PBEsol on HSE06 geometries predicts that W incorporated on the Al sublattice (W(Al)) in wurtzite aluminum nitride (charge +1, spin 1, about C3v symmetry, nucleus: Al with 4 N at 1.87 to 1.90 Å, 3.19 Å from the atom with the most spin, mean of 6 alike) has a quadrupole coupling eQVzz/h of ²⁷Al of 3.75 MHz and a net spin on the atom (in its Voronoi cell) of 0.013 electrons.